Calculated properties

Within PBE, 4H-SiC [P63mc] is found to have a theoretical largest energy gap near the Fermi level of 2.220 eV and a theoretical gap between the highest occupied and lowest unoccupied levels of 2.220 eV. As measured, it has a band gap of 3.23 eV (4H, 300 K).

Within PBE, the (001) face of MoW2Si6 [C222] (19.8 Å thick layer) is found to have a surface energy of 2.01 J m-2.

Within r2SCAN, V_{B}^{0} in a sheet of boron nitride (BN) (32-atom supercell, N-rich conditions) is found to have a defect formation enthalpy ΔHf of 7.66 eV.

LaCe2O3 [P-3m1] was studied in r2SCAN+D3(BJ)-ATM, where its near-Fermi-level density of states (DOS, window half-width ≈ 0.4 eV) equals 1.009 states/eV per atom.